DFT results

We ran r²SCAN on Na$_2$CdHfSe$_2$Te$_2$ [Fmm2] and found that its formation energy from the elements is -1.01 eV per atom.
We ran r²SCAN on SrLiBi [I4$_1$md] and found that its ρ$_{calc}$ is 5.505 g/cm^3, its ⟨d$_{NN}$⟩ is 3.018 Å, its a is 4.705 Å, its c is 16.54 Å and its ⟨d$_{NN}$⟩ (Li site, 3-fold coordination) is 2.737 Å.
We ran GW (G₀W₀@r2SCAN) on AlB$_4$N$_5$ [I-4m2] ([110] axis strained uniaxially by +2%) and found that its calculated lowest direct bandgap is 5.225 eV.
We ran GGA-PBEsol on NaAgCaSnS$_4$ [I-4] and found that its V/N is 26.4 Å3/atom.
When ScAl$_2$Ga$_2$N$_5$ [R3m] is calculated with DFT-LDA, the calculated energy gap is 2.47 eV.
When Fr2MoAgBr6 [Fm-3m] is calculated with WC, the largest local magnetic moment (spin contribution) is 2.177 Bohr magnetons.
When chalcopyrite BeGeP$_2$ is calculated with PET-OMat-S (machine-learned potential), the V/N is 17.7 Å3/atom.
When LaAlSeS [Pm] is calculated with DFT-LDA, the calculated energy gap is 0.15 eV.
We ran SevenNet-0 (machine-learned potential) on Sr$_2$BaGa [P4mm] (remark: without LO-TO splitting) and found that its ω$_{max}$(Γ) is 99 cm^-1.
When NaAlSe$_2$ [C2] ([010] axis strained uniaxially by -2.4%) is calculated with GGA-PBEsol, the strain energy is 1.290 meV/atom and the axial stress under uniaxial loading (tensile positive) is -0.475 GPa.
We ran r²SCAN on IrPS [Pmn2$_1$] and found that its calculated lowest direct bandgap is 1.852 eV.
When ordered In<sub>0.2</sub>Ga<sub>0.2</sub>Al<sub>0.6</sub>Sb [R3m] is calculated with r²SCAN, the ρ$_{calc}$ is 4.769 g/cm^3, the ⟨d$_{NN}$⟩ is 2.681 Å, the a is 4.414 Å, the c is 54.12 Å and the ⟨d$_{NN}$⟩ (Sb site, 4-fold coordination) is 2.705 Å.
We ran HSE on PdCuIn$_4$ [I422] and found that its calculated energy gap is 0.00 eV.
We ran SG4 on ZrHf$_2$C$_2$ [Immm] and found that its formation energy from the elements is -0.83 eV per atom.
We ran N12 on TaIrRhAl [R3m] and found that its formation energy from the elements is -0.67 eV per atom.
When Rb$_2$CaCdAs$_2$ [P-4m2] is calculated with GGA-PBEsol (remark: without LO-TO splitting), the ω$_{max}$(Γ) is 233 cm^-1.